Y3SeS2F3 (R32); r2SCAN; directionally averaged hole effective mass (harmonic mean) 0.614 mₑ; maximum zone-centre vibrational frequency of the computational cell 378.2 1/cm; ΔH_mix relative to YSeF (P-6m2) and YSF (P-6m2) 6.743 meV per atom
Br4I2Rb2V (C2/m); r2SCAN; formation energy -1.47 eV per atom